GaP, gallium interstitial (Ga_i), μ_tot(q = +2) = 1 μB, μ_tot(q = +1) = 0 μB, q = +1 in a metastable atomic configuration
functional: DD-r²SCAN
remark: such values missed their lab check
vertical emission energy if radiative (electron capture at charge +2): 1.59 eV
vertical photoionization energy (electron release from charge +1): 1.81 eV
vertical emission energy if radiative (hole capture at charge +1): 0.54 eV
vertical photoionization energy (hole release from charge +2): 0.76 eV

the reaction AlCl* → Al* + Cl* on Al/Rh-terminated RhAl(110) precovered with 4.9 AlCl per nm², 1.01 nm² cell
functional: optB88-vdW//rev-vdW-DF2
remark: the same calculation in rev-vdW-DF2 missed its lab check on clean surfaces' barriers; the barrier may be too high, as the path starts above the reactants' lowest state
activation barrier from the adsorbed reactant: 1.83 eV
energy of the transition state less that on the clean surface, both relative to the gas: 1.06 eV